Computed values

## initially bare β-Si3N4(10-10), then modified (2 N replaced by 3 O: 3.0 per nm²), recoil ejection of SiO from the surface, kick along the outward normal to the group SiO as a whole with ligands that it shared with its neighbours, which has 2 Si-N, 1 Si-O and 1 O-Si bonds to the surface and whose Si lies 0.88 Å below the highest atom, 1.32 nm² cell at 0 K, one trajectory after a recoil of 13.9 eV, the departing fragment being the kicked atoms with any ligands that hung on them, less any that have broken away
r2SCAN molecular dynamics results
greatest force pulling the departing fragment back: 9.31 eV/Å
rise of the departing fragment at the peak restoring force: 0.53 Å

## (-111) surface of monoclinic HfO₂, hydroxylated with 2.3 terminal and 2.3 bridging OH groups per nm², after exchange of OH for Cl at 3.1 per nm², recoil ejection of Hf from the surface, kick along the outward normal to the Hf atom, which has 5 Hf-O and 2 Hf-Cl bonds to the surface and lies 1.83 Å below the highest atom, 1.31 nm² cell at 0 K, one trajectory after a recoil of 20.13 eV, the departing fragment being the kicked atoms with any ligands that hung on them, less any that have broken away
r2SCAN molecular dynamics results
greatest force pulling the departing fragment back: 8.24 eV/Å
rise of the departing fragment at the peak restoring force: 0.92 Å

## rearranged form of amorphous SiO2 with OH, then modified (added HF: 0.7 per nm²), recoil ejection of SiF(OH) from the surface, kick along the outward normal to the group SiF(OH) as a whole, which has 2 Si-O bonds to the surface and whose Si lies 2.58 Å below the highest atom, 1.45 nm² cell at 0 K, one trajectory after a recoil of 15.68 eV, the departing fragment being the kicked atoms with any ligands that hung on them, less any that have broken away
r2SCAN molecular dynamics results
remark: a learned potential made the glass
greatest force pulling the departing fragment back: 9.42 eV/Å
rise of the departing fragment at the peak restoring force: 0.91 Å

## ZrO₂(-111) (monoclinic), bare then modified, O ⟶ 2 F at 10.5 nm⁻², recoil ejection of ZrF from the surface, single trajectory, E_recoil = 19.78 eV, ZrF with its bridging ligands kicked collectively along the outward normal, 3 Zr–O + 4 Zr–F + 1 F–Zr bonds to the surface, Zr depth 4.33 Å below the top atom, cell area 1.33 nm², 0 K, leaving fragment = kicked atoms + ligands still attached − any lost
r2SCAN molecular dynamics results
remark: may be off, as the trajectory didn't conserve energy well
greatest force pulling the departing fragment back: 7.82 eV/Å
rise of the departing fragment at the peak restoring force: 0.70 Å